compound  case  theory  remark  E_seg^FS, substitutional solute from bulk RuAl to the RuAl fracture surface (negative = bound) [eV]
substitutional S on Ru sites at the RuAl(110)/TiN(111) interface (Ti-terminated TiN)  area per solute 1.64 nm², supercell with 13:21 surface cells, rotation angle 11.3°, in-plane strains in TiN of 1.7% and -1.2%  r²SCAN  not checked against measurements; an idealized interface, with no sites tried inside the TiN; the conductor would break within itself first  -2.83
Cu substituting for Ru at the metastable form of the coincidence interface of RuAl(110) with O-terminated α-quartz SiO2(0001)  area per solute 1.26 nm², supercell with 10:6 surface cells, rotation angle 0°, in-plane strains in SiO2 of 1.1% and -1%  r²SCAN  not checked against measurements; an idealized interface, with no sites tried inside the SiO2; the partner has distorted; the clean interface may be only metastable; the fracture surfaces are metastable; the host has moments that may be an artifact; the interface was relaxed in a higher electronic state; the conductor would break within itself first; the bare oxygen-rich face may have a lower form  -0.69